{"formula": "reaction Ru(Me-amd)(CO)* → Ru(CO)* + Me-amd* on Ru(0001) precovered with 9.8 O per nm²", "case": "1.02 nm² cell, Me-amd: N,N'-dimethylacetamidinate", "xc": "optB88-vdW//rev-vdW-DF2", "remark": "the same calculation in rev-vdW-DF2 missed its lab check on clean surfaces' barriers; DFT didn't follow the whole path; it binds differently on the clean surface", "energy of the transition state less that on the clean surface, both relative to the gas [eV]": 1.98}
{"formula": "amorphous InGaZnO4 (cooled at 270 K/ps)", "case": "O atom (bonded to 2 In, 1 Ga and 1 Zn at 1.85 to 2.47 Å), defect-free, quenched sample 3", "xc": "LAK on r²SCAN geometries", "remark": "such values missed their lab check; a learned potential made the glass; the sign means little, as η is near 1", "quadrupole coupling C_Q of ¹⁷O [MHz]": -3.32}